DFT results

compound; system; theory; remark; result
antipolar orthorhombic (Pbca) ZrO2 with Ti on 18.8% of the cation sites; stress-free, one quasi-random Zr26Ti6O64 cell; r2SCAN+rVV10; -; "effective coordination number of Ti 6.4; mean bond length of Ti 2.040 Å; effective coordination number of Zr 6.8; mean bond length of Zr 2.141 Å; effective coordination number of O 3.4; mean bond length of O 2.115 Å"
tetragonal (P42/nmc) HfO2 with Ti on 6.25% of the cation sites; clamped to the polar phase's (111) plane at +2% biaxial strain, in its own lowest orientation, one quasi-random Hf30Ti2O64 cell; r2SCAN+rVV10; the tetragonal cell is distorted, and is tetragonal only on average; "effective coordination number of Ti 5.1; mean bond length of Ti 1.938 Å; effective coordination number of Hf 6.5; mean bond length of Hf 2.129 Å; effective coordination number of O 3.2; mean bond length of O 2.114 Å"
orthorhombic antipolar Hf0.5Zr0.5O2 (space group No. 61, Pbca) containing titanium on 3.12% of its cation sites; stress-free, one quasi-random Zr16Hf15TiO64 cell; r2SCAN+rVV10; -; "effective coordination number of Ti 6.4; mean bond length of Ti 2.043 Å; effective coordination number of Hf 6.9; mean bond length of Hf 2.135 Å; effective coordination number of Zr 6.8; mean bond length of Zr 2.147 Å"
polar Pca2₁ phase of ZrO2 with 6.25 cat.% Ti; clamped to the polar phase's (111) plane at -2% biaxial strain, in its own lowest orientation, one quasi-random Zr30Ti2O64 cell; r2SCAN+rVV10; -; "effective coordination number of Ti 6.2; mean bond length of Ti 2.017 Å; effective coordination number of Zr 6.8; mean bond length of Zr 2.130 Å; effective coordination number of O 3.4; mean bond length of O 2.120 Å"
rutile TiO2 supercell (16 formula units) containing 1 oxygen vacancy and 2 Al substituting for Ti; lowest arrangement found, (100) film at -2% biaxial strain, space group Cm; r2SCAN+rVV10; "not checked against measurements; the rutile cell can't hold a distortion that may lower it"; "effective coordination number of Ti 5.6; largest displacement of Ti from its ideal site 0.38 Å; largest displacement of O from its ideal site 0.19 Å"
rutile TiO2 supercell (16 formula units) containing 1 oxygen vacancy and 2 Al substituting for Ti; lowest arrangement found, (110) film strained 50% of the way to the lattice of SnO2, space group Cm; r2SCAN+rVV10; "not checked against measurements; the rutile cell can't hold a distortion that may lower it; for one orientation of the dopants"; "effective coordination number of Ti 5.2; largest displacement of Ti from its ideal site 0.40 Å; largest displacement of O from its ideal site 0.19 Å"
perovskite polymorph of SrTiO3; (111) film at -3% biaxial strain, space group C2/m; r2SCAN+rVV10; not checked against measurements; "effective coordination number of Ti 6; largest displacement of Ti from its ideal site 0.00 Å; largest displacement of O from its ideal site 0.21 Å"
Hf0.5Zr0.5O2:Ti (6.25 cat%) in the monoclinic P21/c phase; clamped to the polar phase's (111) plane at +3% biaxial strain, in its own lowest orientation, one quasi-random Hf15Zr15Ti2O64 cell; r2SCAN+rVV10; -; "effective coordination number of Ti 5.9; mean bond length of Ti 2.022 Å; effective coordination number of Hf 6.7; mean bond length of Hf 2.129 Å; effective coordination number of Zr 6.7; mean bond length of Zr 2.140 Å"
rutile TiO2 supercell (8 formula units) containing 1 oxygen vacancy and 2 Al substituting for Ti; lowest arrangement found, (110) film strained 50% of the way to the lattice of RuO2, space group Cm; r2SCAN+rVV10; not checked against measurements; "effective coordination number of Ti 5.3; largest displacement of Ti from its ideal site 0.43 Å; largest displacement of O from its ideal site 0.28 Å"
anatase-phase TiO2 with 2 B substituted for Ti and 1 O atom removed in a cell of 12 formula units; lowest arrangement found, stress-free, space group P1; r2SCAN+rVV10; not checked against measurements; "effective coordination number of Ti 5.4; largest displacement of Ti from its ideal site 0.31 Å; largest displacement of O from its ideal site 1.06 Å"
layered perovskite Sr4Ti3O10 (Ruddlesden-Popper type) with Zr occupying 1 of the Ti sites in every 2 formula units; stress-free, space group C2/m; r2SCAN+rVV10; not checked against measurements; "effective coordination number of Ti 6; largest displacement of Ti from its ideal site 0.11 Å; mean bond length of Zr 2.067 Å; shortest bond of Zr 2.064 Å; effective coordination number of Zr 6; largest displacement of Zr from its ideal site 0.00 Å"
orthorhombic antipolar ZrO2 (space group No. 61, Pbca) containing titanium on 25% of its cation sites; stress-free, one quasi-random Zr24Ti8O64 cell; r2SCAN+rVV10; -; "effective coordination number of Ti 6.4; mean bond length of Ti 2.037 Å; effective coordination number of Zr 6.8; mean bond length of Zr 2.138 Å; effective coordination number of O 3.4; mean bond length of O 2.105 Å"
(Al, F) co-doped rutile TiO2 with 1 Al replacing Ti and 1 F replacing O in 8 formula units; lowest arrangement found, (101) film clamped to the lattice of MoO2, space group P1; r2SCAN+rVV10; "not checked against measurements; for one orientation of the dopants"; "effective coordination number of Ti 5.3; largest displacement of Ti from its ideal site 0.31 Å; largest displacement of O from its ideal site 0.11 Å; largest displacement of F from its ideal site 0.15 Å"
anatase TiO2 with 2 Al for Ti and 1 O vacancy in 8 formula units; lowest arrangement found, stress-free, space group P-1; r2SCAN+rVV10; "not checked against measurements; the anatase cell is partly reconstructed; a lower form of the anatase cell exists"; "effective coordination number of Ti 5.4; largest displacement of Ti from its ideal site 0.50 Å; largest displacement of O from its ideal site 1.28 Å"
perovskite-phase SrTiO3 with Hf occupying 4 of the Ti sites in 8 formula units; one quasi-random cell, stress-free, space group Cc; r2SCAN+rVV10; not checked against measurements; "effective coordination number of Ti 5.6; largest displacement of Ti from its ideal site 0.12 Å; mean bond length of Hf 2.060 Å; shortest bond of Hf 2.030 Å; effective coordination number of Hf 6; largest displacement of Hf from its ideal site 0.03 Å"
rutile TiO2 with 1 Al for Ti and 1 interstitial H in 8 formula units; lowest arrangement found, (001) film at -2% biaxial strain, space group P1; r2SCAN+rVV10; not checked against measurements; "effective coordination number of Ti 5.8; largest displacement of Ti from its ideal site 0.22 Å; largest displacement of O from its ideal site 0.24 Å; mean bond length of H 0.984 Å; shortest bond of H 0.984 Å; effective coordination number of H 1"